Simulation summary

| Compound | Symmetry | Case | Method | Remark | net magnetization [μ_B/atom] |
|---|---|---|---|---|---|
| Fe6ZrGe4 | R-3m | - | SOGGA | not the ground state | 1.22 |
| GdSi (gadolinium monosilicide) | Pnma | (010) facet, film 7.7 angstroms in thickness | PBEsol+U | - | 3.73 |
| MnAl4 | - | (110)-oriented film, approximately 9 Å thick, {210} in cubic notation | optPBE-vdW | - | 0.40 |
| GdSI | Pmmn | - | HSE06+D3(BJ) | - | 2.33 |